Computed values

Task: estimate the r²SCAN result for orthorhombic KGeO₂H [Cmcm].
Answer: mass density 2.863 g/cm^3, mean nearest-neighbor separation 1.845 Å, unit-cell parameter a 6.692 Å, cell length b 7.203 Å, lattice constant c 6.966 Å and mean Ge-site bond distance (CN = 3) 1.630 Å

Q: What does HSE12s give for tetragonal Sr₃Al [P4/mmm]?
A: The elastic stiffness constant C13 is 11.94 GPa, the elastic stiffness constant C33 is 23.52 GPa, the elastic stiffness constant C44 is 15.51 GPa, the longitudinal sound speed in the polycrystalline material is 3.457 km/s, the S-wave velocity of the polycrystalline material is 2.070 km/s and the elastic Debye temperature θD is 194.0 K.

Q: What does B3LYP give for rhombohedral Rb₂K₂CdBi₂ [R-3m]?
A: The theoretical minimum direct energy gap is 1.372 eV.

Task: estimate the rev-vdW-DF2 result for monoclinic TaMo₂Te₆ [C2/m] (remark: doubtful: it includes the strain energy of another functional's geometry).
Answer: formation enthalpy -0.20 eV atom⁻¹

Q: What does HSE06 give for trigonal BaZn₂As₂ [P-3m1] (-1% biaxial strain in the (0001) plane)?
A: The E_onset (α = 10 μm⁻¹) is 1.903 eV, the R(589 nm) is 40.43 %, the n at 589 nm is 4.260, the extinction coefficient at 589 nm is 0.968, the n at 193 nm is 1.372 and the extinction coefficient at 193 nm is 2.439.

Task: estimate the r²SCAN result for trigonal In₂Al₆Sb₅As₃ [P3m1].
Answer: cell volume per atom 28.3 Å³ per atom

Q: What does mTASK give for orthorhombic BaAg₂SnSe₂Te₂ [Fmm2]?
A: The theoretical minimum direct energy gap is 1.064 eV.

Task: estimate the r2SCAN+SOC result for In7Pb5 [Pmm2] (+1.5% biaxial strain in the (001) plane) (remark: doubtful).
Answer: strain energy 1.689 meV per atom